Simulation summary

crystal  space group  system  theory  remark  result
dissociation of cyclic CH(SiCl$_2$)CHCHCHCH* into (Cp)* + SiCl$_2$* on Si-terminated Mo$_3$Si(110)  -  -  RPBE//rev-vdW-DF2  the barrier may be far too high, as the path may not begin at the reactant's lowest pose  activation energy (E$_a$) relative to the adsorbed reactant state 0.78 eV
pristine MgO(100) after adsorption of 11.4 HBr/nm²  -  removal of one surface atom as MgBr2(g), 1.41 nm² slab cell  RPBE//r²SCAN+rVV10  not checked against measurements; a rebuilt layer, which a real surface needn't reach; an upper bound  E$_{removal}$ (easiest site found, any ligands from the surface) 1.46 eV
Si  Fd$\bar{3}$m, no. 227  ordered alloy with Bi substituting for 1 of 16 Si atoms, Si$_{15}$Bi (F$\bar{4}$3m), uncharged cell, stretched in the [111] direction with all other strains free to relax  r²SCAN  -  deformation energy ΔE at 15% strain in tension 180.7 meV per atom; deformation energy ΔE at 16% strain in tension 201.5 meV per atom; deformation energy ΔE at 17.5% strain in tension 230.1 meV per atom; deformation energy ΔE at 20% strain in tension 278.1 meV per atom
4H-SiC  P63mc  N on C's site next to N on C's site, 4H polytype, charge 0, Cs symmetry, local vibrational mode: the 2nd highest of 2, in a phonon gap  HSE06 at r²SCAN's lattice  its lab check passed, but had no case like this  ν$_{harm}$ 678 cm-1
unsupported (001) nanosheet comprising 6 cationic layers of orthorhombic Pca21-HfO$_2$  -  polar c axis, 1×2 supercell, 2 OH⁻ adsorbed on the positive surface and as many H⁺ on the negative, 2 Lu substituting for Hf and 1 O vacancy, all per 52 Å² cell, dopants in the central layers  LDA on r²SCAN+rVV10 geometries  not checked against measurements  solution energy (taking up bixbyite Lu2O3 and giving off monoclinic HfO2) -0.131 eV per Lu
low-density a-InGaZnO$_4$ (ρ = 4.75 g/cm³)  -  O atom (bonded to 2 In and 1 Zn; 3.42 Å from the defect) at an O vacancy holding one H (charge +1; as H on metal; the missing O was bonded to 2 In and 1 Ga; nearest metals Ga at 1.7 Å, In at 2.1 Å, Zn at 3.3 Å, In at 3.4 Å and In at 3.6 Å)  LAK on r²SCAN geometries  such values missed their lab check; a learned potential made the glass; includes a lasting rearrangement of the glass  ¹⁷O quadrupole coupling constant (C_Q) 4.06 MHz
interstitial H in amorphous In-Zn-O with an In/Zn atomic ratio of 5/1  -  simulation cell of 174 atoms, sample ID 5  HSE06  a learned potential made the glass; not checked against measurements; the RPA puts such levels lower in energy  conduction band minimum minus the (+1/-1) transition level from the lowest formation energy over sites in each charge state (only the hydride included for -1) -1.28 eV; E$_{CBM}$ − ε(+1/-1), each charge state in its own ground-state site -0.77 eV
dissociative electron attachment to gas-phase NbOBr$_3$ yielding NbBr$_3$⁻ + O  -  -  r²SCAN-D4//ωB97X-D3(BJ)  not checked against measurements  thermodynamic threshold energy at 0 K 5.46 eV